First-principles data

Formula	System	Functional	net Bader charge of the reacting W atom at the TS [e]	net Bader charge of the reacting C atom at the TS [e]	net Bader charge of the reacting H atom at the TS [e]
clean W(110)	reaction MoO2(acac)2 → C10H13MoO6* + H* (by C-H scission; MoO2(acac)2 = bis(acetylacetonato)dioxomolybdenum) at a full inhibitor layer of aniline (bound by aniline → C6H6N* + ½ H2; 2.0 per nm²), cell footprint 1.48 nm²	r2SCAN+rVV10	0.13	-0.12	-0.20